Relaxed structures from a DFT study of interstitial C at the Σ5 (210)[001] symmetric tilt grain boundary in fluorite NiSi2

They can include metastable forms and reference structures, such as a clean host or a free molecule. Learned potentials proposed many of the starting structures, and made any amorphous part.

A slab (CNi84Si168), relaxed in r2SCAN with the first 42 atoms held:
253
Lattice="10.7722 0 0 5.3861 12.0437 0 0 0 38.74" pbc="T T F"
Si 4.012 5.509 17.195
Si 6.872 5.541 17.186
Si 9.374 5.605 17.165
Si 12.158 5.59 17.237
Si 12.091 11.531 17.195
Si 6.681 11.626 17.165
Si 9.465 11.612 17.237
Si 14.951 11.562 17.186
Ni 5.518 3.776 17.561
Ni 10.69 3.77 17.592
Ni 7.997 9.792 17.592
Ni 13.597 9.798 17.561
Si 9.658 1.778 18.172
Si 6.965 7.8 18.172
Si 6.601 1.78 18.279
Si 3.908 7.803 18.279
Si 2.777 2.06 18.673
Si 10.856 8.082 18.673
Si 12.164 4.05 19.293
Si 4.039 4.059 19.288
Ni 2.717 5.968 19.281
Si 9.471 10.072 19.293
Si 12.118 10.081 19.288
Ni 10.796 11.989 19.281
Si 9.286 4.133 19.361
Si 6.593 10.155 19.361
Si 6.804 3.947 19.474
Si 14.883 9.969 19.474
Ni 10.624 0.05 19.753
Ni 7.931 6.073 19.753
Si 1.223 1.742 20.458
Si 4.324 1.721 20.476
Ni 6.716 1.801 20.549
Si 9.167 1.834 20.487
Si 12.403 7.743 20.476
Ni 4.023 7.823 20.549
Si 9.302 7.764 20.458
Si 6.474 7.856 20.487
Ni 10.736 3.636 21.116
Ni 8.043 9.658 21.116
Ni 5.267 3.76 21.173
Ni 13.346 9.782 21.173
Si 1.3 1.762 6.426
Si 7.198 7.562 6.59
Si 9.758 2.239 6.778
Ni 10.731 0.04 7.119
Si 8.814 9.322 7.062
Ni 2.595 5.265 7.324
Si 11.526 3.998 7.43
Si 4.479 4.16 7.523
Si 6.669 10.247 7.548
Si 14.762 10.2 7.52
C 7.857 5.983 7.552
Si 12.337 10.038 7.605
Si 6.866 4.267 7.696
Ni 9.209 4.25 7.694
Ni 10.283 10.884 7.767
Ni 2.78 2.591 8.054
Ni 5.418 8.361 8.126
Ni 7.91 2.221 8.217
Ni 10.727 8.401 8.167
Si 6.588 0.375 8.603
Si 4.027 0.714 8.621
Si 4.032 6.516 8.593
Si 9.415 6.516 8.642
Si 12.081 6.578 8.597
Si 1.432 0.673 8.706
Si 9.314 0.508 8.766
Si 6.666 6.622 8.916
Ni 8.128 10.895 9.359
Ni 10.767 4.802 9.516
Ni 13.49 10.758 9.512
Ni 5.462 4.814 9.553
Si 1.373 3.021 9.889
Si 4.066 3.03 9.908
Si 9.373 3.017 9.852
Si 4.077 8.969 9.874
Si 12.112 8.954 9.922
Si 6.774 9.068 9.88
Si 9.444 9.081 9.895
Si 6.736 2.976 9.985
Ni 5.352 1.201 10.541
Ni 10.788 1.2 10.507
Ni 13.487 7.203 10.503
Ni 8.12 7.269 10.579
Si 12.139 5.436 11.144
Si 6.764 11.46 11.12
Si 9.436 11.45 11.146
Si 12.106 11.465 11.138
Si 4.031 5.442 11.164
Si 6.794 5.447 11.232
Si 9.426 5.45 11.17
Si 14.844 11.447 11.164
Ni 5.428 9.636 11.718
Ni 2.704 3.619 11.768
Ni 8.1 3.615 11.785
Ni 10.792 9.655 11.785
Si 1.347 1.831 12.312
Si 4.047 1.815 12.326
Si 6.725 1.812 12.306
Si 9.459 1.825 12.295
Si 4.054 7.838 12.285
Si 12.15 7.84 12.296
Si 6.755 7.856 12.341
Si 9.453 7.866 12.346
Ni 8.085 0.049 12.939
Ni 2.698 0.036 12.951
Ni 5.388 6.063 12.972
Ni 10.808 6.072 12.963
Si 6.732 4.247 13.542
Si 9.464 4.266 13.525
Si 6.756 10.28 13.515
Si 14.823 10.276 13.496
Si 4.05 4.248 13.568
Si 12.13 4.258 13.566
Si 9.437 10.286 13.569
Si 12.136 10.28 13.57
Ni 5.4 2.425 14.095
Ni 10.781 2.445 14.096
Ni 8.089 8.475 14.113
Ni 13.495 8.455 14.072
Si 6.76 0.647 14.743
Si 9.421 0.666 14.729
Si 6.732 6.688 14.747
Si 1.373 0.685 14.752
Si 4.031 0.673 14.773
Si 4.06 6.676 14.756
Si 9.461 6.715 14.756
Si 12.126 6.701 14.779
Ni 8.099 4.907 15.277
Ni 5.39 10.924 15.264
Ni 2.705 4.897 15.364
Ni 10.782 10.925 15.365
Si 4.076 3.055 15.949
Si 6.773 3.056 15.862
Si 9.423 3.095 15.854
Si 4.077 9.078 15.856
Si 6.724 9.125 15.861
Si 12.161 9.082 15.935
Si 12.107 3.087 15.953
Si 9.417 9.112 15.962
Ni 2.686 1.303 16.556
Ni 8.096 1.272 16.561
Ni 5.403 7.295 16.566
Ni 10.773 7.329 16.557
Si 12.156 5.449 21.508
Si 4.002 5.647 21.487
Si 9.463 11.471 21.508
Si 12.081 11.669 21.487
Si 9.383 5.471 21.585
Si 6.691 11.493 21.586
Si 6.712 5.464 21.666
Si 14.791 11.485 21.666
Ni 2.716 1.216 22.196
Ni 10.794 7.237 22.197
Ni 8.157 1.229 22.424
Ni 5.464 7.251 22.425
Si 1.356 3.011 22.842
Si 6.721 3.005 22.783
Si 9.435 9.033 22.843
Si 14.801 9.027 22.783
Si 4.016 3.033 22.877
Si 9.463 3.027 22.933
Si 6.77 9.049 22.934
Si 12.095 9.055 22.876
Ni 8.104 4.832 23.442
Ni 2.672 4.867 23.364
Ni 5.411 10.854 23.442
Ni 10.752 10.889 23.364
Si 1.389 0.596 24.016
Si 4.038 0.62 24.006
Si 9.467 6.618 24.017
Si 12.117 6.642 24.007
Si 6.736 0.591 24.079
Si 9.473 0.592 24.109
Si 4.043 6.613 24.079
Si 6.78 6.614 24.11
Ni 5.387 2.395 24.643
Ni 13.466 8.417 24.643
Ni 10.85 2.389 24.69
Ni 8.157 8.411 24.691
Si 4.048 4.214 25.195
Si 6.739 4.182 25.232
Si 9.46 4.192 25.241
Si 12.16 4.22 25.221
Si 6.767 10.214 25.241
Si 9.467 10.241 25.221
Si 12.127 10.236 25.195
Si 14.818 10.203 25.232
Ni 10.803 6.005 25.79
Ni 8.11 12.027 25.79
Ni 5.393 5.979 25.87
Ni 13.472 12.001 25.869
Si 4.072 1.77 26.446
Si 12.151 7.792 26.445
Si 1.395 1.758 26.468
Si 6.737 1.777 26.458
Si 9.443 1.757 26.452
Si 4.044 7.799 26.458
Si 6.75 7.779 26.452
Si 9.474 7.779 26.468
Ni 2.746 3.578 27.004
Ni 8.096 3.551 27.009
Ni 5.403 9.573 27.009
Ni 10.825 9.6 27.004
Si 9.423 5.382 27.587
Si 12.162 5.387 27.581
Si 6.73 11.404 27.587
Si 9.47 11.409 27.581
Si 6.748 5.34 27.678
Si 4.069 5.363 27.679
Si 12.148 11.385 27.678
Si 14.827 11.362 27.678
Ni 10.785 1.121 28.191
Ni 5.409 1.16 28.22
Ni 8.092 7.143 28.191
Ni 13.488 7.182 28.22
Si 1.337 2.937 28.802
Si 9.416 8.959 28.802
Si 4.051 2.944 28.889
Si 9.451 2.914 28.853
Si 6.758 8.935 28.853
Si 12.13 8.966 28.889
Si 6.77 2.968 28.961
Si 4.077 8.989 28.961
Ni 10.788 4.752 29.221
Ni 8.095 10.774 29.221
Ni 5.402 4.743 29.411
Ni 13.481 10.765 29.411
Si 3.985 0.491 29.996
Si 6.825 0.53 30.021
Si 12.064 6.513 29.996
Si 4.132 6.552 30.021
Si 9.498 0.491 30.105
Si 6.805 6.513 30.105
Si 1.238 0.383 30.211
Si 9.317 6.405 30.212
Ni 2.581 2.254 30.549
Ni 10.66 8.276 30.549
Ni 8.193 2.324 30.627
Ni 5.5 8.346 30.627
Si 9.597 4.101 31.179
Si 12.043 4.115 31.161
Si 6.903 10.123 31.179
Si 9.35 10.137 31.161
Si 4.047 4.041 31.254
Si 12.127 10.062 31.254
Ni 2.7 5.904 31.626
Ni 10.779 11.926 31.626
Si 6.528 1.873 32.075
Si 3.835 7.895 32.074
Si 4.156 1.775 32.237
Si 12.234 7.797 32.237
